Calculated properties

rev-vdW-DF2//r2SCAN+rVV10 run on initially bare amorphous InGaZnO4, after replacing 3.4 O per nm² by 2 F each, 1.16 nm² cell (remark: a rebuilt layer, which a real surface needn't reach; one patch of a glass that a learned potential made) finished: shift of the vacuum level from the unmodified surface (against the potential deep in the slab) = 0.67 eV